With a mean-field microkinetic model on r2SCAN+rVV10//rev-vdW-DF2 (worse than guessing on published processes), we obtain for thermal ALD of Mo on Mo(111) from Mo((CH3)3CN)2(N(CH3)2)2, then CH3OH (doses: 10 Pa for 2 s then 100 Pa for 10 s, with 5 s purges) (remark: this model missed its lab check; the model has no sink for the precursor's carbon, so any that stays limits growth; no growth of Mo, with solid C favoured; that may be false, as this functional puts deposition too far uphill) a net Mo growth per cycle (100 °C) of 0.00 atoms/nm², a net Mo growth per cycle (200 °C) of 0.00 atoms/nm², a net Mo growth per cycle (300 °C) of 0.00 atoms/nm² and a net Mo growth per cycle (400 °C) of 0.00 atoms/nm².